Calculated properties

With PBE+D3(BJ), we obtain for trigonal NbSbBr (P3m1, #156) (ε_biax = -0.5% in the (0001) plane) a density of states within about 0.2 eV of the Fermi level of 0.627 states/eV per atom, a mean Fermi velocity of 3.751 10⁵ m/s, an energy relative to the unstrained cell of 0.620 meV/atom and a mean in-plane stress, positive in tension of -0.899 GPa.

With LDA, we obtain for trigonal Hf3CN2 (P-3m1, #164) (uniaxially strained by -1% along [0001]) a density of states within about 0.2 eV of the Fermi level of 0.262 states/eV per atom, an energy relative to the unstrained cell of 1.454 meV/atom and a uniaxial stress, positive in tension of -4.085 GPa.

Calculations on a nanosheet of TaWS4 with LDA yield a density of states within about 0.2 eV of the Fermi level of 0.415 states/eV per atom.

Calculations on tetragonal ordered CdSe0.5Te0.5 (P4/mmm, #123) (P = 1.5 GPa) with GGA-PBEsol yield a density of states within about 0.2 eV of the Fermi level of 0.365 states/eV per atom, a mean Fermi velocity of 4.872 10⁵ m/s, a shear modulus (Hill average) of 28.44 GPa, a Young's modulus (Hill average) of 75.13 GPa, an elastic constant C11 of 105.8 GPa and an elastic constant C12 of 64.15 GPa.